First-principles data

Formula  Symmetry  Method  Volume [Å³ per atom]
monoclinic Zr₄Se₃S₅  Cm  PBE+D3(BJ)  23
rhombohedral ScGa₂AlSe₆  R3  DFT (PBE)  23